At the harmonic transition-state theory on optB88-vdW//rev-vdW-DF2 level, the splitting of adsorbed CO into carbon and oxygen adatoms on the (0001) surface of ruthenium precovered with 9.8 CO per square nanometer (supercell area of 1.02 nm²) (remark: the same calculation in rev-vdW-DF2 missed its lab check on clean surfaces' barriers) shows a log10 of the rate constant of the forward reaction in s⁻¹ at 200 °C of -14.1, a log10 of the rate constant of the forward reaction in s⁻¹ at 300 °C of -9.5, a log10 of the rate constant of the forward reaction in s⁻¹ at 400 °C of -6.2, a log10 of the reverse reaction rate per site in s⁻¹ at unit coverages and 300 °C of -4.1 and a log10 of the reactive uptake coefficient at 300 °C, excluding site blocking by the layer of -11.4. According to harmonic transition-state theory on r²SCAN+rVV10//rev-vdW-DF2, *SiH2F2 → *SiH2F + *F over Mo(321) (remark: the same calculation in rev-vdW-DF2 missed its lab check on barriers; it probably has a faster way to split; further bonds break past the saddle) has a log10 of the rate constant of the forward reaction in s⁻¹ at 200 °C of 8.7, a log10 of the rate constant of the forward reaction in s⁻¹ at 300 °C of 9.3, a log10 of the rate constant of the forward reaction in s⁻¹ at 400 °C of 9.8, a log10 of the reverse reaction rate per site in s⁻¹ at unit coverages and 300 °C of -1.5 and a log10 of the reaction probability per gas-surface collision at 300 °C of 0.0. At the harmonic transition-state theory on rev-vdW-DF2 level, the reaction Zn(acac)* → Zn* + acac* on Rh(111) (acac: acetylacetonate) (remark: this method missed its lab check on barriers) shows a log10 of the rate constant of the forward reaction in s⁻¹ at 200 °C of 8.9, a log10 of the rate constant of the forward reaction in s⁻¹ at 300 °C of 9.5, a log10 of the rate constant of the forward reaction in s⁻¹ at 400 °C of 9.9 and a log10 of the reverse reaction rate per site in s⁻¹ at unit coverages and 300 °C of 10.0.